Calculated properties

formula  space group  theory  magnetic moment [μB/atom]
BiAsO₄  I4₁/amd  r2SCAN+D4  0.0
LuSb₂O₄Cl  P4/mmm  DFT-r2SCAN  0.0
Ga₂Ti₅C₄  R3̄m  DFT-r2SCAN  0.0
wurtz-kesterite ZnCu₂SiS₄  -  DFT-r2SCAN  0.0
Cu₂GeI₄  P2/m  optB86b-vdW  0.0
Sr₃O₅C  I4/mcm  DFT-r2SCAN  0.0
CuScSe2  P3m1  HSE06+D3  0.0
PtY₂Lu  Pna2₁  DFT-r2SCAN  0.1